crystal	space group	system	method	remark	lower end of the stable charge-state range [e]
2H-MoSe2	P63/mmc	interstitial Si	HSE06	a lower state may be missing; a charge may not be stable; this method missed its lab check	-2
ordered Ge0.25Si0.75	No. 115	I substitutional on Ge, ordered alloy	DD-RSH-CAM	this method missed its lab check	0.00
AlN (aluminium nitride)	-	Ni in an interstitial position	DD-RSH-CAM	a lower state may be missing; a charge may not be stable; this method missed its lab check	-2
2H-WSe2	P63/mmc	F on Se's site	HSE06	a charge may not be stable; this method missed its lab check	-1
corundum (aluminium oxide)	-	Cr substitutional on Al	DD-RSH-CAM	this method missed its lab check	-2
bixbyite indium sesquioxide	-	Ag substitutional on In, at the 24d position, 6 × O at ⟨d⟩ = 2.19 Å	r2SCAN with HSE06 band edges	-	-1
GaSb (gallium(III) antimonide)	-	Ti in an interstitial position	HSE06	a lower state may be missing; a further charge may be stable; this method missed its lab check	0.00
ordered Hf0.5Zr0.5O2	No. 2	Cu substitutional on Hf, ordered alloy	HSE06	a further charge may be stable; this method missed its lab check	-3
4H-SiC	P63mc	Nb on C's site, on the 2a site with 4 Si neighbours at a mean 1.89 Å	HSE06	a further charge may be stable	-1
monoclinic HfO2	P21/c	Si on Hf's site	DD-RSH-CAM	a further charge may be stable	-2
diamond-cubic Ge	Fd-3m	Se on Ge's site	DD-RSH-CAM	a further charge may be stable; this method missed its lab check	0.00
gamma-indium(II) selenide	No. 160	Al in an interstitial position	r2SCAN+rVV10 with HSE06 band edges	a lower state may be missing; a further charge may be stable	0.00
ZrO2 (zirconium oxide)	No. 29	Hf substitutional on Zr	r2SCAN with HSE06 band edges	a further charge may be stable	0.00
bixbyite yttrium(III) oxide	-	Cu in an interstitial position	HSE06	a lower state may be missing; the guest may have taken a host atom's site; the carriers may be the host's own; a charge may not be stable; a further charge may be stable; this method missed its lab check	-1
ordered In0.125Al0.875N	No. 8	P in an interstitial position, ordered alloy	HSE06	a lower state may be missing; this method missed its lab check	-1
α-molybdenum(IV) telluride	-	Si substitutional on Te	r2SCAN+rVV10 with HSE06 band edges	a lower state may be missing	-1